Computed values

K(H3PO4)(H2PO4) (space group P21/c) was studied in DFT (r2SCAN), where its bulk modulus equals 18 GPa. C18H15FO (space group Pc) was studied in r²SCAN+rVV10, where its bulk modulus equals 12 GPa. Ca5Mg3 (space group P4/mmm) was studied in DFT (r2SCAN), where its bulk modulus equals 24 GPa. BaFeP (space group P4/nmm) was studied in r²SCAN+rVV10, where its bulk modulus equals 32 GPa. Within r²SCAN+U, CrP2O7 (space group P2_1) is found to have a bulk modulus of 70 GPa. Within DFT (r2SCAN), Ba4YMg5 (space group P4/mmm) is found to have a bulk modulus of 20 GPa. Zr4Rh7Ge6 (space group Im-3m) was studied in DFT (r2SCAN), where its bulk modulus equals 188 GPa. Within DFT (r2SCAN), Pt2SnBi (space group Pmmn) is found to have a bulk modulus of 127 GPa.